{"compound": "trigonal Cr2Mn", "space_group": "P-3m1", "system": "(10-10) surface plane, 10.2 Å thick", "method": "r²SCAN+rVV10", "E_vac − EF [eV]": 4.4}
{"compound": "tetragonal Ir2Sc3Sn", "space_group": "P4/mmm", "system": "(110) surface plane, 8.8 Å thick", "method": "DFT (LDA)", "E_vac − EF [eV]": 4.1}
{"compound": "tetragonal Al5IrRh4", "space_group": "P4/mmm", "system": "(110) surface plane, 8.4 Å thick", "method": "DFT-HSE06", "E_vac − EF [eV]": 4.9}
{"compound": "orthorhombic FeV11", "space_group": "Immm", "system": "(001) surface plane, 18.6 Å thick", "method": "DFT-r2SCAN", "E_vac − EF [eV]": 4.9}
{"compound": "monoclinic Al3GaGe2W3", "space_group": "C2", "system": "(001) surface plane, 6.7 Å thick", "method": "r²SCAN+SOC", "E_vac − EF [eV]": 4.3}
{"compound": "SrAu2ZnGa", "space_group": "I-4m2", "system": "(100) surface, 10.7 Å film", "method": "DFT-HSE06", "E_vac − EF [eV]": 3.5}
{"compound": "orthorhombic CoZr4", "space_group": "Ibam", "system": "(010) surface plane, 6.3 Å thick", "method": "DFT-HSE06", "E_vac − EF [eV]": 3.6}
{"compound": "Fe2Ge", "space_group": "I4/mmm", "system": "(110) surface, 10.8 Å film", "method": "DFT-HSE06", "E_vac − EF [eV]": 4.3}
{"compound": "orthorhombic Ca2MgPt2", "space_group": "Immm", "system": "(100) surface plane, 4.3 Å thick", "method": "HSEsol", "E_vac − EF [eV]": 3.3}
{"compound": "hexagonal Ca3GeIn3Pd2", "space_group": "P-62m", "system": "(10-10) surface plane, 13.1 Å thick", "method": "r²SCAN+D3(BJ)-ATM", "E_vac − EF [eV]": 3.1}
{"compound": "InMgZn", "system": "thin film exposing the (11-20) face, roughly 9 Å in thickness, outermost In sites occupied by Al", "method": "DFT-PBEsol", "E_vac − EF [eV]": 4.2}
{"compound": "tetragonal MnV4W3", "space_group": "P4/mmm", "system": "(110) surface plane, 6.4 Å thick", "method": "DFT-HSE06", "E_vac − EF [eV]": 5.0}
{"compound": "CoNiInSb", "space_group": "P21", "system": "(100) surface, 14.6 Å film", "method": "DFT-PBEsol", "E_vac − EF [eV]": 4.4}
{"compound": "MnBiO4", "space_group": "Cmmm", "system": "(010) surface, 13.5 Å film", "method": "DFT-HSE06", "E_vac − EF [eV]": 6.0}
{"compound": "Ta5W", "space_group": "P4/mmm", "system": "(110) surface, 9.2 Å film", "method": "DFT-PBEsol", "E_vac − EF [eV]": 4.8}
{"compound": "hexagonal Ag2CaIn", "space_group": "P63/mmc", "system": "(10-10) surface plane, 12.3 Å thick", "method": "DFT-r2SCAN", "E_vac − EF [eV]": 3.3}
{"compound": "tetragonal NbTi", "space_group": "P4/nmm", "system": "(001) surface plane, 6.4 Å thick", "method": "MGGAC", "E_vac − EF [eV]": 3.4}
{"compound": "IrPtGe4", "space_group": "I41/amd", "system": "(110) surface, 6.3 Å film", "method": "r²SCAN+rVV10+SOC", "E_vac − EF [eV]": 4.8}
{"compound": "tetragonal FeNi2Rh", "space_group": "I4/mmm", "system": "(100) surface plane, 3.6 Å thick", "method": "DFT-r2SCAN", "E_vac − EF [eV]": 4.7}
{"compound": "SrCo4Ge6", "space_group": "I-42m", "system": "(001) surface, 4.3 Å film", "method": "DFT-PBEsol", "E_vac − EF [eV]": 4.9}
{"compound": "tetragonal B2CoLaRu", "space_group": "I-4m2", "system": "(100) surface plane, 9.4 Å thick", "method": "HISS+SOC", "E_vac − EF [eV]": 4.0}
{"compound": "monoclinic La3NSeTe", "space_group": "P21/m", "system": "(110) surface plane, 11.4 Å thick", "method": "DFT-r2SCAN", "E_vac − EF [eV]": 2.6}
{"compound": "monoclinic AuCuF6", "space_group": "P21/c", "system": "(010) surface plane, 11.0 Å thick", "method": "DFT-PBEsol", "E_vac − EF [eV]": 8.5}
{"compound": "HPbOI", "system": "P substituting for O in a sheet, 16.7% P", "method": "HSEsol", "remark": "doubtful", "E_vac − EF [eV]": 5.3}